Compound & Symmetry & System & Functional & Remark & Apparent Hall density at T = 295 K based on the magnitude of the average R_H [×10²² cm⁻³] & Ratio of Hall mobility to mean free path (in nm) at 295 K [cm2/V·s] \\
\hline
B2 LiTl & - & at the r2SCAN equilibrium geometry & HSE06 + Boltzmann transport with a constant mean free path & the same calculation in r2SCAN missed its lab check & 59.0 & 0.121 \\
W2NiB2 & Immm & r2SCAN structure, axes a < b < c & HSE06 + Boltzmann transport with a constant mean free path & the same calculation in r2SCAN missed its lab check & 6.54 & 0.493 \\
Mn5Si3-type Zr5Si3 & P6_3/mcm & at the r2SCAN equilibrium geometry & LAK + Boltzmann transport with a constant mean free path & the same calculation in r2SCAN missed its lab check & 12.5 & 0.191 \\
hexagonal La5RuPb3 & P6_3/mcm & at the r2SCAN equilibrium geometry & PBEsol + Boltzmann transport with a constant mean free path & the same calculation in r2SCAN missed its lab check; the mean Hall coefficient's sign depends on the scattering that is assumed; so anisotropic that a polycrystal's value can lie far from the mean & 1.33 & 1.32 \\